Calculated properties

Y2PtAu (space group Fm-3m) by PET-OMAD-S (machine-learned potential) -> speed of sound (longitudinal, polycrystalline) 3.739 km/s, speed of sound (shear waves, polycrystal) 1.844 km/s, elastic Debye temperature θ_D 222.3 K
AuSb (space group P2_1/m, no. 11) by DFT (PBEsol) -> calculated energy gap 0.0 eV
GaIn4P2As3 (space group I-4m2, no. 119) by DFT-LDA (remark: without LO-TO splitting) -> top zone-centre optical mode 327 1/cm
LiAg3ZrSe4 (space group P-43m, no. 215) by r2SCAN meta-GGA -> directional harmonic mean hole mass ⟨1/m_h*⟩⁻¹ 0.631 m_0
In2Al3P4Sb (space group Cm, no. 8) by DFT (PBEsol) -> volume 24 Å3/atom
NaSbSe2 (space group R-3m) by r2SCAN meta-GGA -> lowest q = 0 optical phonon frequency ν_opt (minus sign if imaginary) 48.16 1/cm
VMnGa (space group I4mm, no. 107), [001] axis strained uniaxially by +0.75% by PET-OMat-S (machine-learned potential) -> volume 13 Å3/atom
CoP2O6 (space group P-31m, no. 162) by r2SCAN meta-GGA (remark: not the ground state; doubtful) -> electron effective mass m* 4.49 m_0
Sn2TaS3Te3 (space group P3m1) by r2SCAN meta-GGA (remark: doubtful: it includes the strain energy of another functional's geometry) -> formation energy -0.4 eV atom⁻¹
Fr2MoAgCl6 (space group Fm-3m), on the lattice of Fr2MoAgBr6 by WC -> maximum site-projected spin moment 2.201 μ_B
Au4Sn (space group I-42m, no. 121) by HSE06 hybrid DFT -> volume 22 Å3/atom
BaSrCuAs2 (space group Cmc21) by DFT (PBEsol) -> formation energy -0.8 eV atom⁻¹